At the r²SCAN level, Pt6AlGe [P4/mmm, tetragonal] (remark: metallic, and in good metals electrons carry most of the heat) shows a K/G of 3.04, a P-wave velocity VP of 4.41 km/s, a transverse elastic wave velocity vt of 2.11 km/s, an average sound speed v_avg of 2.37 km/s, a ΘD of 287 K and a theoretical minimum κL of 0.79 W m⁻¹ K⁻¹.

At the r²SCAN level, Ba3Sr2Ag2 [C2/m, monoclinic] (remark: metallic, and in good metals electrons carry most of the heat) shows a K/G of 1.83, a P-wave velocity VP of 2.32 km/s, a transverse elastic wave velocity vt of 1.30 km/s, an average sound speed v_avg of 1.45 km/s, a ΘD of 121 K and a theoretical minimum κL of 0.21 W m⁻¹ K⁻¹.

At the r²SCAN level, Na2Ho2B2TeO10 [P2_1/c, monoclinic] shows a K/G of 2.25, a P-wave velocity VP of 5.62 km/s, a transverse elastic wave velocity vt of 2.97 km/s, an average sound speed v_avg of 3.32 km/s, a ΘD of 433 K and a theoretical minimum κL of 1.2 W m⁻¹ K⁻¹.

According to r²SCAN, La2AgGaS5 [Cmc21] has a K/G of 2.23, a P-wave velocity VP of 4.55 km/s, a transverse elastic wave velocity vt of 2.41 km/s, an average sound speed v_avg of 2.69 km/s, a ΘD of 285 K and a theoretical minimum κL of 0.66 W m⁻¹ K⁻¹.

At the r²SCAN level, Na2LiAu3 [P6_3/mmc, hexagonal] (remark: metallic, and in good metals electrons carry most of the heat) shows a K/G of 2.35, a P-wave velocity VP of 3.10 km/s, a transverse elastic wave velocity vt of 1.61 km/s, an average sound speed v_avg of 1.81 km/s, a ΘD of 201 K and a theoretical minimum κL of 0.49 W m⁻¹ K⁻¹.

At the r²SCAN level, HfNi6Si4 [P-6m2] (remark: metallic, and in good metals electrons carry most of the heat) shows a K/G of 2.46, a P-wave velocity VP of 6.27 km/s, a transverse elastic wave velocity vt of 3.22 km/s, an average sound speed v_avg of 3.60 km/s, a ΘD of 469 K and a theoretical minimum κL of 1.4 W m⁻¹ K⁻¹.

According to r²SCAN, BaSr4Ni [C2/c, monoclinic] (remark: metallic, and in good metals electrons carry most of the heat) has a K/G of 1.56, a P-wave velocity VP of 2.71 km/s, a transverse elastic wave velocity vt of 1.60 km/s, an average sound speed v_avg of 1.77 km/s, a ΘD of 145 K and a theoretical minimum κL of 0.25 W m⁻¹ K⁻¹.

At the r²SCAN level, Sc6As3PS2 [C2/m, monoclinic] (remark: metallic, and in good metals electrons carry most of the heat) shows a K/G of 1.43, a P-wave velocity VP of 6.65 km/s, a transverse elastic wave velocity vt of 4.00 km/s, an average sound speed v_avg of 4.42 km/s, a ΘD of 491 K and a theoretical minimum κL of 1.1 W m⁻¹ K⁻¹.

At the r²SCAN level, CsGd(SO4)2 [P-3] shows a K/G of 1.04, a P-wave velocity VP of 2.90 km/s, a transverse elastic wave velocity vt of 1.88 km/s, an average sound speed v_avg of 2.06 km/s, a ΘD of 233 K and a theoretical minimum κL of 0.54 W m⁻¹ K⁻¹.

At the r²SCAN+rVV10 level, Rb2AuBi [Cmcm, orthorhombic] shows a K/G of 2.74, a P-wave velocity VP of 1.98 km/s, a transverse elastic wave velocity vt of 0.98 km/s, an average sound speed v_avg of 1.10 km/s, a ΘD of 97 K and a theoretical minimum κL of 0.19 W m⁻¹ K⁻¹.

At the r²SCAN level, Y4RuZn3 [Pmmm, orthorhombic] (remark: metallic, and in good metals electrons carry most of the heat) shows a K/G of 1.98, a P-wave velocity VP of 4.46 km/s, a transverse elastic wave velocity vt of 2.45 km/s, an average sound speed v_avg of 2.74 km/s, a ΘD of 291 K and a theoretical minimum κL of 0.67 W m⁻¹ K⁻¹.

According to r²SCAN, olivine magnesium orthogermanate has a K/G of 1.66, a P-wave velocity VP of 7.43 km/s, a transverse elastic wave velocity vt of 4.29 km/s, an average sound speed v_avg of 4.77 km/s, a ΘD of 640 K and a theoretical minimum κL of 1.8 W m⁻¹ K⁻¹. In experiments on it, the longitudinal speed of sound is 7.4 km/s (olivine structure, polycrystal, bulk density 3.97 g/cm3) and the transverse speed of sound is 4.4 km/s (olivine structure, polycrystal, bulk density 4.028 g/cm3).

According to r²SCAN+rVV10, La4PSe3 [Cmmm, orthorhombic] (remark: metallic, and in good metals electrons carry most of the heat) has a K/G of 1.85, a P-wave velocity VP of 4.61 km/s, a transverse elastic wave velocity vt of 2.58 km/s, an average sound speed v_avg of 2.87 km/s, a ΘD of 282 K and a theoretical minimum κL of 0.59 W m⁻¹ K⁻¹.

At the r²SCAN level, YMg3Rh4 [P4/mmm, tetragonal] (remark: metallic, and in good metals electrons carry most of the heat) shows a K/G of 2.08, a P-wave velocity VP of 5.21 km/s, a transverse elastic wave velocity vt of 2.82 km/s, an average sound speed v_avg of 3.14 km/s, a ΘD of 371 K and a theoretical minimum κL of 0.95 W m⁻¹ K⁻¹.

At the r²SCAN+rVV10 level, Sb3AsS6 [Pmc21] shows a K/G of 1.70, a P-wave velocity VP of 3.38 km/s, a transverse elastic wave velocity vt of 1.94 km/s, an average sound speed v_avg of 2.16 km/s, a ΘD of 223 K and a theoretical minimum κL of 0.49 W m⁻¹ K⁻¹.

According to r²SCAN, ZnSeO4 (zinc selenate) [Cmcm, orthorhombic] has a K/G of 1.85, a P-wave velocity VP of 5.05 km/s, a transverse elastic wave velocity vt of 2.83 km/s, an average sound speed v_avg of 3.15 km/s, a ΘD of 408 K and a theoretical minimum κL of 1.1 W m⁻¹ K⁻¹.